Calculated properties

r2SCAN with HSE06 band edges + a polaron self-interaction correction predicts that K substituting for Zn in cubic ordered Mg$_{0.125}$Zn$_{0.875}$Se (#216) (an ordered alloy, on the 4b site with 4 Se neighbours at a mean 2.47 Å, in the growth that favours it most, with chemical potentials relative to the elements of -2.18 eV for K and -1.56 eV for Zn) (remark: not converged with the cell's size; not checked against measurements) has a defect formation energy of the 0 charge state for E$_{F}$ at the valence band edge of 2.25 eV.

r2SCAN with HSE06 band edges predicts that Li substituting for Al in monoclinic YAl$_{3}$N$_{4}$ (#8) (an ordered alloy, on the 2a site with 4 N neighbours at a mean 1.95 Å, in the growth that favours it most, with chemical potentials relative to the elements of -0.56 eV for Li and -2.23 eV for Al) (remark: the host itself is unstable; the chemical potentials are unsure; not checked against measurements) has a defect formation energy of the 0 charge state for E$_{F}$ at the valence band edge of 2.30 eV, a defect formation energy of the -1 charge state for E$_{F}$ at the valence band edge of 4.08 eV, a defect formation energy of the -2 charge state for E$_{F}$ at the valence band edge of 5.72 eV and a defect formation energy at mid-gap of 2.01 eV.

r2SCAN with HSE06 band edges predicts that interstitial Li in orthorhombic PbZrO$_{3}$ (#55) (in the growth that favours it most, with chemical potentials relative to the elements of -2.02 eV for Li) (remark: a lower state may be missing; not checked against measurements) has a defect formation energy of the +1 charge state for E$_{F}$ at the valence band edge of -1.36 eV and a defect formation energy at mid-gap of 0.57 eV.

r2SCAN+rVV10 with HSE06 band edges gives H substituting for Te in rhombohedral Bi$_{3}$SbTe$_{6}$ (#166) (an ordered alloy, on the 6c site with 3 Bi neighbours at a mean 3.07 Å, in the growth that favours it most, with chemical potentials relative to the elements of -0.71 eV for H and -0.22 eV for Te) (remark: not checked against measurements) a defect formation energy of the +3 charge state for E$_{F}$ at the valence band edge of 2.14 eV, a defect formation energy of the +2 charge state for E$_{F}$ at the valence band edge of 2.48 eV, a defect formation energy of the +1 charge state for E$_{F}$ at the valence band edge of 2.04 eV, a defect formation energy of the 0 charge state for E$_{F}$ at the valence band edge of 2.69 eV, a defect formation energy of the -1 charge state for E$_{F}$ at the valence band edge of 3.13 eV and a defect formation energy of the -3 charge state for E$_{F}$ at the valence band edge of 3.69 eV.

r2SCAN with HSE06 band edges gives interstitial Ta in cubic ordered Ga$_{0.875}$Al$_{0.125}$As (#216) (an ordered alloy, in the growth that favours it most, with chemical potentials relative to the elements of -0.51 eV for Ta) (remark: a lower state may be missing; not checked against measurements) a defect formation energy of the +3 charge state for E$_{F}$ at the valence band edge of 3.05 eV, a defect formation energy of the +2 charge state for E$_{F}$ at the valence band edge of 2.89 eV, a defect formation energy of the +1 charge state for E$_{F}$ at the valence band edge of 3.65 eV, a defect formation energy of the 0 charge state for E$_{F}$ at the valence band edge of 4.85 eV, a defect formation energy of the -1 charge state for E$_{F}$ at the valence band edge of 6.43 eV and a defect formation energy at mid-gap of 4.37 eV.

r2SCAN with HSE06 band edges gives interstitial K in FeSi-type RuSi (P213) (in the growth that favours it most, with chemical potentials relative to the elements of 0 eV for K) (remark: an unsure finite-size correction; a lower state may be missing; the guest may have taken a host atom's site; not checked against measurements) a defect formation energy of the +1 charge state for E$_{F}$ at the valence band edge of 10.78 eV, a defect formation energy of the 0 charge state for E$_{F}$ at the valence band edge of 11.19 eV and a defect formation energy at mid-gap of 11.15 eV.

r2SCAN with HSE06 band edges gives interstitial Pt in wurtzite InN (P63mc) (with chemical potentials relative to the elements of -1.88 eV for Pt) (remark: an unsure finite-size correction; a lower state may be missing; the defect may not keep this charge in a larger cell; not checked against measurements) a defect formation energy of the +4 charge state for E$_{F}$ at the valence band edge of 4.72 eV and a defect formation energy of the +3 charge state for E$_{F}$ at the valence band edge of 4.60 eV.

r2SCAN with HSE06 band edges predicts that As substituting for O in ordered Hf$_{0.5}$Zr$_{0.5}$O$_{2}$ (#65) (on the 4g site with 1 Hf + 2 Zr neighbours at a mean 2.10 Å, in the growth that favours it most, with chemical potentials relative to the elements of 0 eV for As and -4.18 eV for O) (remark: an unsure finite-size correction; the host itself is unstable; the chemical potentials are unsure; not checked against measurements) has a defect formation energy of the +7 charge state for E$_{F}$ at the valence band edge of -10.36 eV.